Formula  Space group  Case  Functional  Remark  Specific surface energy [J m-2]  experiment
HfTa2O6  P-3m1  (11-20) surface, 5.4 Å film  MACE-MPA-0 (machine-learned potential)  -  1.26  -
LaAgO₂  R3̄m  (112̄0)-oriented surface, 7.6 Å slab  PBE+D3  doubtful: it includes the strain energy of another functional's geometry  0.98  -
Ni₂MgSn  Fm3̄m  (1 1 0)-oriented surface, 12.9 Å slab  PBE+rVV10L  doubtful: it includes the strain energy of another functional's geometry  1.21  -
wurtzite AlAs  P6₃mc  (101̄0)-oriented surface, 6.9 Å slab  DFT (LDA)  -  0.78  -
bcc Fe  Im-3m  (001) surface, 9.8 Å film  optB88-vdW  doubtful: it includes the strain energy of another functional's geometry  2.80  Fe (bcc, Im-3m): mean surface energy = 2.1 J/m²
InVC₂  P6₃mc  (101̄0)-oriented surface, 11.8 Å slab  DFT (PBEsol)  -  1.67  -
FeMoSi₂  P2₁  (0 0 1)-oriented surface, 9.4 Å slab  DFT (PBEsol)  -  2.69  -
Nb₂W₃  C2/m  (1 1 0)-oriented surface, 8.5 Å slab  SevenNet-0 (machine-learned potential)  -  3.33  -
hexagonal close-packed Ru  -  (0001)-oriented surface, 8.5 Å slab  DFT (PBEsol)  -  3.04  -
GaNbO4  C2/m  (100) surface, 6.0 Å film  DFT (PBEsol)  -  0.57  -
MoGeSi  I4mm  (1 1 0)-oriented surface, 11.6 Å slab  DFT (PBE)  -  1.91  -
Li₂Ga  Cmcm  (0 1 0)-oriented surface, 18.7 Å slab  PBEsol+D3(BJ)  -  1.68  -
Co  Fm-3m  (001) surface, 5.2 Å film  MEAM (force field)  -  2.15  Co (Fm-3m): mean surface energy = 2.282 J/m² (high temperature, near melting point)
rock-salt HfC  Fm3̄m  (1 1 0)-oriented surface, 6.5 Å slab  DFT (LDA)  -  3.99  HfC (phase not stated): mean surface energy = 2.13 J/m² (1723 K, multiphase equilibrium)
InGaNAs  P3m1  (112̄0)-oriented surface, 7.5 Å slab  RPBE+D3  doubtful: it includes the strain energy of another functional's geometry  0.61  -
SrFe₂As₂  I4/mmm  (1 0 1)-oriented surface, 11.3 Å slab  DFT (r2SCAN)  doubtful: it includes the strain energy of another functional's geometry  1.37  -
Mn  Fm-3m  (111) surface, 18.2 Å film  MEAM (force field)  -  1.33  -
CuPt-type GaAs₀.₅Sb₀.₅  -  (112̄0)-oriented surface, 10.4 Å slab  MACE-MPA-0 (machine-learned potential)  -  0.45  -
FeB-type HfSi  -  (0 0 1)-oriented surface, 13.0 Å slab  DFT (PBEsol)  -  2.60  -
rock-salt ZnO  Fm3̄m  (0 0 1)-oriented surface, 19.2 Å slab  DFT (PBE)  doubtful: it includes the strain energy of another functional's geometry  0.48  -
cubic NiAs₂  -  (0 0 1)-oriented surface, 5.8 Å slab  DFT (PBE)  -  0.64  -
InBAlAs₃  Imm2  (1 0 0)-oriented surface, 3.8 Å slab  DFT (PBEsol)  -  0.55  -
Ru2FePb  Fm-3m  (110) surface, 11.0 Å film  DFT (r2SCAN)  doubtful  1.59  -
Al2CS  R3m  (11-20) surface, 5.2 Å film  DFT (PBE)  -  1.30  -